DFT results

Task: estimate the rev-vdW-DF2 result for a freestanding sheet of monoclinic ordered WSe1.5Te0.5 (C2/m, monoclinic) (layer count 1).
Answer: direction-averaged hole mass m_h (harmonic mean) 0.475 m_e

Task: estimate the PBEsol result for HfTiSi2O8 (Imm2).
Answer: direction-averaged hole mass m_h (harmonic mean) 1.649 m_e

Q: What does PBE give for rhombohedral Na2MgMn3O8 (R-3m, rhombohedral) (remark: doubtful)?
A: The direction-averaged hole mass m_h (harmonic mean) is 5.337 m_e.

Task: estimate the PBEsol+D3(BJ) result for a sheet of BiTeI (P3m1) (2 layers).
Answer: direction-averaged hole mass m_h (harmonic mean) 0.808 m_e

Task: estimate the LDA result for orthorhombic ordered Mg0.25Cd0.25Zn0.5O (Amm2, orthorhombic).
Answer: direction-averaged hole mass m_h (harmonic mean) 0.478 m_e

Q: What does r²SCAN give for Mg2Cd2HgTeSe4 (C2)?
A: The direction-averaged hole mass m_h (harmonic mean) is 0.345 m_e and the mixing energy relative to Mg2Cd2HgTe5 and Mg2Cd2HgSe5 in the C2 structure is 15.35 meV/atom.

Q: What does PBE+U give for AgBiMo2O8 (I-4) (remark: doubtful)?
A: The direction-averaged hole mass m_h (harmonic mean) is 5.459 m_e.

Q: What does PBE+D3 give for a freestanding sheet of trigonal ordered In0.5Ga0.5S (P-3m1, trigonal) (2-layer)?
A: The direction-averaged hole mass m_h (harmonic mean) is 5.365 m_e.

Q: What does SCAN give for NaH4PO5 (P21/m) (remark: doubtful)?
A: The direction-averaged hole mass m_h (harmonic mean) is 7.363 m_e.

Q: What does GLLB-SC give for monoclinic Cd3SSeTe (Cm, monoclinic) (remark: doubtful)?
A: The direction-averaged hole mass m_h (harmonic mean) is 0.253 m_e.

Q: What does PBEsol give for monoclinic LaYTa2O8 (C2, monoclinic)?
A: The direction-averaged hole mass m_h (harmonic mean) is 2.076 m_e.

Task: estimate the LDA result for a freestanding sheet of monoclinic SnPtS2Se2 (Pm, monoclinic) (layer count 1).
Answer: direction-averaged hole mass m_h (harmonic mean) 0.389 m_e

Task: estimate the r²SCAN result for β-Sn3N4 (P63/m) (remark: doubtful).
Answer: direction-averaged hole mass m_h (harmonic mean) 2.656 m_e

Task: estimate the r2SCAN+D3(BJ) result for a freestanding sheet of monoclinic ZrSn2S6 (C2/m, monoclinic) (2-layer).
Answer: direction-averaged hole mass m_h (harmonic mean) 0.417 m_e

Q: What does PBE give for monoclinic SnSi5C6 (Cm, monoclinic) (remark: doubtful)?
A: The direction-averaged hole mass m_h (harmonic mean) is 0.725 m_e.

Q: What does PBE+D3(BJ) give for CdMgCl4 (C2/m)?
A: The direction-averaged hole mass m_h (harmonic mean) is 1.507 m_e.